At the DFT-HSE06 level, indium scandium aluminum nitride (InSc$_{2}$Al$_{4}$N$_{7}$) in R3m (-1% equibiaxial strain in (0001)) shows a theoretical band gap E$_{g}$ of 2.6 eV.
At the TM level, ordered CdSe$_{0.5}$Te$_{0.5}$ in P4/nmm (+3% [100] uniaxial strain, lateral dimensions fixed) shows a theoretical band gap E$_{g}$ of 0.0 eV.
At the DFT-HSE06 level, CdHfSiO5 in C2/c shows a theoretical band gap E$_{g}$ of 4.5 eV.
At the HSE12s level, Mo$_{4}$HfSiN$_{2}$ in P$\bar{6}$m2 shows a theoretical band gap E$_{g}$ of 0.0 eV.